compound & space group & method & result \\
\hline
BaCu2Te2 & I4/mmm & r2SCAN+rVV10 & enthalpy of formation -0.82 eV atom⁻¹ \\
CsYCd3Te5 & R3m & r²SCAN & calculated density 5.33 g/cc; atomization energy per atom 2.93 eV atom⁻¹ \\